Computed values

HSE06 at r2SCAN's lattice predicts that a complex of a nitrogen self-interstitial and hydrogen at an interstitial site (N<sub>i</sub>–H<sub>i</sub>) in wurtzite GaN in P6<sub>3</sub>mc, No. 186 (charge +1, C1 symmetry) has a H...N separation between the hydrogen of the defect and the closest acceptor it points towards of 2.07 Å and a d(N–H) at the defect of 1.029 Å.